Simulation summary

Rb₃SeO₄F [No. 215] by WC (remark: doubtful) → harmonic average of the effective mass of holes over crystal directions 3.451 m_0
ZrSnBr₈ [No. 3] by rVV10 (remark: doubtful) → harmonic average of the effective mass of holes over crystal directions 1.198 m_0
ordered Ga₀.₇₅In₀.₂₅As₀.₂₅Sb₀.₅P₀.₂₅ [No. 6] by hybrid DFT (HSE06) (remark: doubtful) → harmonic average of the effective mass of holes over crystal directions 0.103 m_0
Pb₃Hg₂ZnS₆ [No. 156] by r2SCAN+SOC → harmonic average of the effective mass of holes over crystal directions 0.566 m_0
Ca₆ZrS₈ [No. 225] by DFT (PBEsol) → harmonic average of the effective mass of holes over crystal directions 0.612 m_0, polycrystalline shear modulus in the Voigt-Reuss-Hill approximation 36.39 GPa, modulus of elasticity (Hill average) 89.33 GPa, elastic stiffness c11 119.0 GPa, elastic stiffness c12 22.44 GPa
LuHf2NbO8 [I-4] by DFT (r2SCAN) → harmonic average of the effective mass of holes over crystal directions 2.017 m_0
Cu4TiTe4 [I-42m] by TASK → harmonic average of the effective mass of holes over crystal directions 0.861 m_0
Sn₃O₂I₂ [No. 12] by r2SCAN+rVV10 → harmonic average of the effective mass of holes over crystal directions 0.421 m_0
ZnIn₂Cl₄ [No. 12] by DFT (r2SCAN) → harmonic average of the effective mass of holes over crystal directions 1.140 m_0
BiSbF₆ [No. 38] by DFT (PBEsol) (remark: doubtful) → harmonic average of the effective mass of holes over crystal directions 2.343 m_0
Mg2S3O [P21] by r2SCAN+D3(BJ)-ATM → harmonic average of the effective mass of holes over crystal directions 1.052 m_0, highest Gamma-point phonon wavenumber of the calculated cell 633.6 cm⁻¹, E_mix (ref. MgO₂ and MgS₂, both Pa3̄) 48.84 meV/atom
dicesium pentafluoroaluminate [No. 123] by PBEsol+D3(BJ) → harmonic average of the effective mass of holes over crystal directions 3.349 m_0, polycrystalline shear modulus in the Voigt-Reuss-Hill approximation 20.44 GPa, modulus of elasticity (Hill average) 51.27 GPa, elastic stiffness c11 57.74 GPa, elastic stiffness c12 7.87 GPa
CaMgIn2I6 [Pm] by r2SCAN+rVV10 → harmonic average of the effective mass of holes over crystal directions 0.603 m_0
Ba₂O₂Te [No. 12] by r2SCAN+D3(BJ)-ATM → harmonic average of the effective mass of holes over crystal directions 0.652 m_0
ordered In₀.₅Ga₀.₅SbO₄ [No. 2] by DFT (PBEsol) → harmonic average of the effective mass of holes over crystal directions 1.463 m_0, polycrystalline shear modulus in the Voigt-Reuss-Hill approximation 87.72 GPa, modulus of elasticity (Hill average) 226.6 GPa, highest Gamma-point phonon wavenumber of the calculated cell 752.7 cm⁻¹, E_mix (ref. GaSbO₄ and InSbO₄, both P21/c) 13.72 meV/atom, Poisson's ratio (Hill) 0.292
K4H2O2BrCl [Pm] by DFT (r2SCAN) (remark: doubtful) → harmonic average of the effective mass of holes over crystal directions 3.609 m_0
BaMgSnSe₄ [No. 125] by DFT (r2SCAN) → harmonic average of the effective mass of holes over crystal directions 0.773 m_0
KIBr₂ [No. 194] by DFT (r2SCAN) → harmonic average of the effective mass of holes over crystal directions 1.991 m_0
BiSb₃STe₅ [No. 160] by SCAN+rVV10 (remark: doubtful: the gap is so narrow that the bands may be inverted) → harmonic average of the effective mass of holes over crystal directions 0.250 m_0
NaAsCO [No. 148] by DFT (PBEsol) → harmonic average of the effective mass of holes over crystal directions 3.091 m_0, polycrystalline shear modulus in the Voigt-Reuss-Hill approximation 8.35 GPa, modulus of elasticity (Hill average) 22.89 GPa, elastic stiffness c11 33.41 GPa, elastic stiffness c12 19.54 GPa
CsCaCO₃F [No. 187] by mBJ (remark: doubtful) → harmonic average of the effective mass of holes over crystal directions 2.232 m_0
Ca₂SiSe₅ [No. 8] by hybrid DFT (HSE06) (remark: doubtful) → harmonic average of the effective mass of holes over crystal directions 0.635 m_0
ordered Mg₀.₂Cd₀.₈Se₀.₂Te₀.₈ [No. 44] by DFT (r2SCAN) → harmonic average of the effective mass of holes over crystal directions 0.290 m_0
ordered Na₀.₅Li₁.₅SrSe₂ [No. 8] by DFT (r2SCAN) → harmonic average of the effective mass of holes over crystal directions 0.625 m_0, highest Gamma-point phonon wavenumber of the calculated cell 353.7 cm⁻¹, E_mix (ref. Li₂SrSe₂ and Na₂SrSe₂, both P3̄m1) 17.83 meV/atom
Ga2BP3 [I-4m2], on the lattice of Al2BP3 by mBJ → harmonic average of the effective mass of holes over crystal directions 0.303 m_0
ordered MgSi₀.₅Ge₀.₅As₂ [No. 82] by LMBJ → harmonic average of the effective mass of holes over crystal directions 0.300 m_0
ordered Sn₀.₅Si₀.₅O₂ [No. 20] by DFT (PBEsol) (remark: doubtful) → harmonic average of the effective mass of holes over crystal directions 3.902 m_0
Pb₂Zn₃S₃Se₂ [No. 160] by DFT (LDA) → harmonic average of the effective mass of holes over crystal directions 0.515 m_0
AuAsO2 [P21/m] by DFT (r2SCAN) (remark: doubtful: it relaxed to a cell whose proportions differ from the given one's by over 8%) → harmonic average of the effective mass of holes over crystal directions 0.856 m_0, polycrystalline shear modulus in the Voigt-Reuss-Hill approximation 11.25 GPa, modulus of elasticity (Hill average) 29.51 GPa, highest Gamma-point phonon wavenumber of the calculated cell 737.4 cm⁻¹, Poisson's ratio (Hill) 0.312, polycrystalline longitudinal sound velocity 2.256 km s⁻¹
niobium oxydiiodide [No. 12] by DFT (PBEsol) (remark: doubtful) → harmonic average of the effective mass of holes over crystal directions 1.563 m_0
LiZnBO₃ [No. 2] by optPBE-vdW (remark: doubtful) → harmonic average of the effective mass of holes over crystal directions 2.669 m_0
Zr2TiS3Se3 [R3] by MS-B86bl → harmonic average of the effective mass of holes over crystal directions 0.280 m_0